Simulation summary

titanium monosilicide, (100) film, about 10 Å thick, with V for the outermost Si by PBEsol (remark: doubtful) => near-Fermi-level density of states (DOS, window half-width ≈ 0.2 eV) 0.923 states/eV per atom
rock-salt titanium carbide (Fm-3m, cubic) by PBE => near-Fermi-level density of states (DOS, window half-width ≈ 0.2 eV) 0.148 states/eV per atom
InBiGaAlSb4 (I-4, tetragonal), (100) surface, 9.6 Å film by HSE03 (remark: doubtful: the cell's symmetry or starting geometry may have kept it from a lower structure) => ionization potential 4.57 eV
SnSiO4 (Cmmm, orthorhombic) by PBE0@PBE => calculated band gap 4.40 eV
PbSbO2Br (I4mm, tetragonal), (100) surface, 5.9 Å film by MACE-MPA-0 (machine-learned potential) => surface energy 0.37 J m⁻²
NaLiMgMn3O8 (R3m, rhombohedral) by HSE03 => total magnetic moment per atom 0.64 μ_B/atom
2H-niobium diselenide, neutral selenium self-interstitial (Se_i), 24-atom cell, Nb-rich by PBE+D3(BJ) => ΔEf 3.04 eV
Sc2In4O9 (Cm) by PBE => calculated band gap 1.86 eV
Sc2InN3 (C2/m, monoclinic), (100) surface, 14.2 Å film by LDA => work function Φ 4.38 eV
Ag2GaAlO4 (P-3m1, trigonal), (11-20) surface, 6.0 Å film by PBE => ionization potential 5.66 eV
MnPdNiAl (P4mm, tetragonal), (110) surface, 4.2 Å film by PBE => surface energy 1.44 J m⁻²
arsenic trisulfide (C2/m, monoclinic), neutral arsenic vacancy (V_As) (6-fold site), 30-atom cell, As-rich by LAK (remark: doubtful: it includes the strain energy of another functional's geometry) => ΔEf 1.17 eV
Sn3PtSe2S6 (R-3m, rhombohedral) by PET-OMat-S (machine-learned potential) => Debye temperature from elastic wave velocities 247.8 K
Sb2SSeTe (R3m, rhombohedral), neutral sulfur-on-antimony antisite defect (S_Sb) (6-fold site), 35-atom cell, from the pure elements by PET-OMat-S+D3(BJ) (machine-learned potential) => ΔEf 1.66 eV
delta-gallium selenide (P63mc, hexagonal), sheet, 1 layer by r²SCAN+D3(BJ)-ATM => average electron effective mass 0.17 m₀
TaWTe4 (P-6m2, hexagonal), neutral tantalum-on-tungsten antisite defect (Ta_W), 24-atom cell by rev-vdW-DF2 => average outward displacement of the defect's nearest neighbors 0.033 angstrom, maximum host-atom displacement 0.034 angstrom